* CdS₄TeZn₄ (space group R3m): Stillinger-Weber (force field) C44 28.90 GPa, polycrystalline Poisson's ratio ν (Hill average) 0.328, longitudinal sound velocity v_l (polycrystalline) 5.636 km/s, transverse acoustic velocity v_T in polycrystalline form 2.850 km/s, Debye temperature from elastic constants 336.3 K
* AgHg2GaTe4 (space group I-42m): DFT (PBEsol) C44 22.16 GPa, polycrystalline Poisson's ratio ν (Hill average) 0.344, longitudinal sound velocity v_l (polycrystalline) 3.067 km/s, transverse acoustic velocity v_T in polycrystalline form 1.494 km/s, Debye temperature from elastic constants 157.3 K
* CaGa₃ (space group Pm3̄m): DFT (PBEsol) C44 41.48 GPa, unscreened plasma energy averaged over polarisation directions 7.513 eV, bulk resistivity × MFP, directional mean 9.065 10⁻¹⁶ Ω m², polycrystalline Poisson's ratio ν (Hill average) 0.205, longitudinal sound velocity v_l (polycrystalline) 4.353 km/s, transverse acoustic velocity v_T in polycrystalline form 2.652 km/s
* RbMgAgTe2 (space group I-4m2): PET-OMat-S (machine-learned potential) C44 5.26 GPa, polycrystalline Poisson's ratio ν (Hill average) 0.314, longitudinal sound velocity v_l (polycrystalline) 2.512 km/s, transverse acoustic velocity v_T in polycrystalline form 1.308 km/s, Debye temperature from elastic constants 135.8 K
* Ca4PdZn (space group P4/mmm): PET-OMat-S (machine-learned potential) C44 15.48 GPa, polycrystalline Poisson's ratio ν (Hill average) 0.259, longitudinal sound velocity v_l (polycrystalline) 3.863 km/s, transverse acoustic velocity v_T in polycrystalline form 2.203 km/s, Debye temperature from elastic constants 235.9 K
* CaCu₂Pb₂Sc (space group P3̄m1): MACE-MPA-0 (machine-learned potential) C44 27.30 GPa, polycrystalline Poisson's ratio ν (Hill average) 0.264, longitudinal sound velocity v_l (polycrystalline) 3.389 km/s, transverse acoustic velocity v_T in polycrystalline form 1.918 km/s, Debye temperature from elastic constants 225.3 K
* Mn₂NbV (space group Fm3̄m): r2SCAN meta-GGA (remark: doubtful: a missing or small moment may come from starting with too little spin, or none) C44 82.56 GPa
* Ba2HfS2Te2 (space group I4/mmm): DFT (PBEsol) C44 14.49 GPa, polycrystalline Poisson's ratio ν (Hill average) 0.277, longitudinal sound velocity v_l (polycrystalline) 3.769 km/s, transverse acoustic velocity v_T in polycrystalline form 2.093 km/s, Debye temperature from elastic constants 223.2 K
* MoNTi (space group P31m): PET-OMat-S (machine-learned potential) C44 121.6 GPa, polycrystalline Poisson's ratio ν (Hill average) 0.285, longitudinal sound velocity v_l (polycrystalline) 7.553 km/s, transverse acoustic velocity v_T in polycrystalline form 4.144 km/s, Debye temperature from elastic constants 597.9 K
* Al₂Ga₂In₃P₇ (space group R3m): PET-OMat-S+D3(BJ) (machine-learned potential) C44 33.18 GPa, polycrystalline Poisson's ratio ν (Hill average) 0.283, Vickers hardness (empirical model) 5.705 GPa, longitudinal sound velocity v_l (polycrystalline) 5.594 km/s, transverse acoustic velocity v_T in polycrystalline form 3.076 km/s, Debye temperature from elastic constants 362.0 K
* B₄Mo (space group P6₃/mmc): PET-OMAD-S (machine-learned potential) C44 175.1 GPa, polycrystalline Poisson's ratio ν (Hill average) 0.205, longitudinal sound velocity v_l (polycrystalline) 9.527 km/s, transverse acoustic velocity v_T in polycrystalline form 5.806 km/s, Debye temperature from elastic constants 949.5 K
* AgAl₂Ru₃Ti₂ (space group P4/mmm): PET-OMAD-S (machine-learned potential) C44 84.22 GPa, polycrystalline Poisson's ratio ν (Hill average) 0.276, longitudinal sound velocity v_l (polycrystalline) 6.024 km/s, transverse acoustic velocity v_T in polycrystalline form 3.352 km/s, Debye temperature from elastic constants 458.7 K
* AgSiY (space group P6₃mc): PET-OMAD-S (machine-learned potential) C44 63.81 GPa, polycrystalline Poisson's ratio ν (Hill average) 0.258, longitudinal sound velocity v_l (polycrystalline) 5.048 km/s, transverse acoustic velocity v_T in polycrystalline form 2.884 km/s, Debye temperature from elastic constants 353.0 K
* LiSrSb (space group P4/nmm): PET-OMat-S (machine-learned potential) C44 26.03 GPa, polycrystalline Poisson's ratio ν (Hill average) 0.201, longitudinal sound velocity v_l (polycrystalline) 3.909 km/s, transverse acoustic velocity v_T in polycrystalline form 2.390 km/s, Debye temperature from elastic constants 258.6 K
* HgPb₄Se₄Te (space group I4/m): PET-OMAD-S (machine-learned potential) C44 12.05 GPa, polycrystalline Poisson's ratio ν (Hill average) 0.348, longitudinal sound velocity v_l (polycrystalline) 2.831 km/s, transverse acoustic velocity v_T in polycrystalline form 1.366 km/s, Debye temperature from elastic constants 150.2 K
* CaCu₂Hf (space group P4/mmm): PET-OMat-S (machine-learned potential) C44 28.98 GPa, polycrystalline Poisson's ratio ν (Hill average) 0.294, longitudinal sound velocity v_l (polycrystalline) 3.835 km/s, transverse acoustic velocity v_T in polycrystalline form 2.073 km/s, Debye temperature from elastic constants 256.2 K